DFT results

Within r2SCAN+rVV10, tetragonal Cs2H4Mg (I4/mmm, #139) is found to have a density ρ of 3.69 g cm⁻³, a decomposition energy ΔE_d (compound minus competing phases) of -1 meV per atom and a cohesive energy per atom of 2.18 eV/atom.
trigonal Re2V (P-3m1, #164) was studied in DFT-r2SCAN, where its density ρ equals 16.52 g cm⁻³, its decomposition energy ΔE_d (compound minus competing phases) equals 76 meV per atom, its cohesive energy per atom equals 6.80 eV/atom and its electronic DOS g(E_F) equals 0.75 per eV per atom.
Within DFT-r2SCAN, trigonal InPt2Sb (P-3m1, #164) is found to have a density ρ of 12.70 g cm⁻³, a decomposition energy ΔE_d (compound minus competing phases) of 25 meV per atom, a cohesive energy per atom of 4.63 eV/atom and an electronic DOS g(E_F) of 0.37 per eV per atom.
Within DFT-r2SCAN, cubic TiZn2 (Fd-3m, #227) is found to have a density ρ of 6.67 g cm⁻³, a decomposition energy ΔE_d (compound minus competing phases) of -53 meV per atom, a cohesive energy per atom of 2.82 eV/atom and an electronic DOS g(E_F) of 0.40 per eV per atom.
Within DFT-r2SCAN, KTaO3 (Pm-3m) is found to have a density ρ of 7.01 g cm⁻³, a decomposition energy ΔE_d (compound minus competing phases) of -86 meV per atom and a cohesive energy per atom of 6.39 eV/atom. As measured, it has a density of 7.013 g/cm³ (perovskite type, X-ray cell volume).
Within DFT-r2SCAN, Ca2NiCu3Si4 (P-4m2) is found to have a density ρ of 4.65 g cm⁻³, a cohesive energy per atom of 4.39 eV/atom and an electronic DOS g(E_F) of 0.383 per eV per atom.
orthorhombic LiSbYb (Pnma, #62) was studied in DFT-r2SCAN, where its density ρ equals 7.06 g cm⁻³, its decomposition energy ΔE_d (compound minus competing phases) equals -67 meV per atom, its cohesive energy per atom equals 3.10 eV/atom and its electronic DOS g(E_F) equals 0.26 per eV per atom.
Within r2SCAN+D4, trigonal yttrium oxyfluoride (YOF) (P-3m1, #164) is found to have a density ρ of 4.98 g cm⁻³ and a decomposition energy ΔE_d (compound minus competing phases) of 65 meV per atom. Experiment gives YOF (phase not stated) a density of 5.18 g/cm³.
tetragonal Au2Ba2Pb (P4/mbm, #127) was studied in DFT-r2SCAN, where its density ρ equals 9.08 g cm⁻³, its decomposition energy ΔE_d (compound minus competing phases) equals 55 meV per atom, its cohesive energy per atom equals 3.50 eV/atom and its electronic DOS g(E_F) equals 0.50 per eV per atom.
hexagonal InSe6Ta3 (P-62m, #189) was studied in DFT-r2SCAN, where its density ρ equals 7.24 g cm⁻³, its decomposition energy ΔE_d (compound minus competing phases) equals -1 meV per atom, its cohesive energy per atom equals 5.02 eV/atom and its electronic DOS g(E_F) equals 0.49 per eV per atom.
C14 Laves phase BaMg2 was studied in DFT-r2SCAN, where its density ρ equals 3.03 g cm⁻³, its decomposition energy ΔE_d (compound minus competing phases) equals -25 meV per atom, its cohesive energy per atom equals 1.92 eV/atom and its electronic DOS g(E_F) equals 0.82 per eV per atom.
Th5SiBi3 (P63/mcm) was studied in r2SCAN+rVV10, where its density ρ equals 11.44 g cm⁻³, its decomposition energy ΔE_d (compound minus competing phases) equals -44 meV per atom, its cohesive energy per atom equals 5.68 eV/atom and its electronic DOS g(E_F) equals 0.81 per eV per atom.
monoclinic LuNa5O16W4 (C2/m, #12) was studied in DFT (LDA), where its density ρ equals 5.96 g cm⁻³.
Within DFT-r2SCAN, TiIn3 (Cmmm) is found to have a density ρ of 7.33 g cm⁻³, a decomposition energy ΔE_d (compound minus competing phases) of 55 meV per atom, a cohesive energy per atom of 3.13 eV/atom and an electronic DOS g(E_F) of 0.50 per eV per atom.
monoclinic potassium dimolybdate (K2Mo2O7) (P2_1/c, #14) was studied in DFT-r2SCAN, where its density ρ equals 3.95 g cm⁻³, its decomposition energy ΔE_d (compound minus competing phases) equals 20 meV per atom and its cohesive energy per atom equals 5.22 eV/atom.
rhombohedral SbSn2Te (R-3m, #166) was studied in DFT-r2SCAN, where its density ρ equals 6.69 g cm⁻³, its decomposition energy ΔE_d (compound minus competing phases) equals 55 meV per atom, its cohesive energy per atom equals 2.92 eV/atom and its electronic DOS g(E_F) equals 0.59 per eV per atom.
Within r2SCAN+rVV10, monoclinic Nb2Pd5Te5 (C2, #5) is found to have a density ρ of 7.73 g cm⁻³ and a cohesive energy per atom of 4.38 eV/atom.
Within DFT-r2SCAN, BaHg (Pm-3m) is found to have a density ρ of 7.77 g cm⁻³, a cohesive energy per atom of 1.84 eV/atom and an electronic DOS g(E_F) of 0.69 per eV per atom.
cubic AlHfRu2 (Fm-3m, #225) was studied in DFT-r2SCAN, where its density ρ equals 11.20 g cm⁻³, its decomposition energy ΔE_d (compound minus competing phases) equals 7 meV per atom and its electronic DOS g(E_F) equals 0.87 per eV per atom.
hexagonal COTi2 (P6_3/mmc, #194) was studied in DFT-r2SCAN, where its density ρ equals 5.11 g cm⁻³, its decomposition energy ΔE_d (compound minus competing phases) equals 17 meV per atom, its cohesive energy per atom equals 6.90 eV/atom and its electronic DOS g(E_F) equals 0.33 per eV per atom.
Within r2SCAN+rVV10, hexagonal NbPbSe2 (P6_3/mmc, #194) is found to have a density ρ of 7.85 g cm⁻³, a decomposition energy ΔE_d (compound minus competing phases) of -18 meV per atom, a cohesive energy per atom of 4.66 eV/atom and an electronic DOS g(E_F) of 0.44 per eV per atom.
ErCuSb2 (P4/nmm) was studied in DFT-r2SCAN, where its density ρ equals 8.81 g cm⁻³, its decomposition energy ΔE_d (compound minus competing phases) equals 14 meV per atom and its electronic DOS g(E_F) equals 0.30 per eV per atom.
Within DFT-r2SCAN, rhombohedral cesium hexafluorobismuthate (CsBiF6) (R-3, #148) is found to have a density ρ of 5.03 g cm⁻³.
monoclinic BaF4Hg2Rb2 (C2/m, #12) was studied in r2SCAN+rVV10, where its density ρ equals 5.67 g cm⁻³, its decomposition energy ΔE_d (compound minus competing phases) equals 184 meV per atom and its cohesive energy per atom equals 3.49 eV/atom.